According to r²SCAN+rVV10, a surface Ge atom (bonded to 3 Ge, and to C of the adsorbate; 0.4 Å below the adsorbate-free surface's top heavy atom) beside reacted GaEt3 (split into C4H10Ga (on Ge) and C2H5 (on Ge)) on pristine p(2×2)-reconstructed Ge(100) with buckled dimers (coverage = 0.78/nm2) (remark: other products may be lower) has a shortest Ge–Ge bond of 2.47 Å, a longest Ge–Ge bond length of 2.51 Å and a d(Ge–C_ads) of 1.98 Å.